Task: estimate the PBE0-D3(BJ)//ωB97X-D3(BJ) result for the gas-phase dissociative ionization e⁻ + SiF(NH2)2 → SiF(NH2) + NH2⁺ + 2 e⁻ (remark: not checked against measurements).
Answer: thermochemical threshold energy at 0 K 13.67 eV